Calculated properties

When MgMnCl$_{4}$ in Fdd2 (element: Mn) is calculated with r²SCAN+U+V (U and V by linear response), the DFT+U+V bandgap E$_{g}$ (r2SCAN functional) is 5.26 eV.
When ZnMnF4 in I41md (element: Mn) is calculated with r²SCAN+U+V (U and V by linear response), the DFT+U+V bandgap E$_{g}$ (r2SCAN functional) is 3.90 eV.
When CuNiF$_{5}$ in C2 (element: Cu) is calculated with r²SCAN+U+V (U and V by linear response), the DFT+U+V bandgap E$_{g}$ (r2SCAN functional) is 1.79 eV.
When MnCl$_{2}$ in P-1 (element: Mn) is calculated with r²SCAN+U+V (U and V by linear response), the DFT+U+V bandgap E$_{g}$ (r2SCAN functional) is 4.84 eV.
When Rb2NaCrF6 in Fm-3m (element: Cr) is calculated with r²SCAN+U+V (U and V by linear response), the DFT+U+V bandgap E$_{g}$ (r2SCAN functional) is 6.93 eV.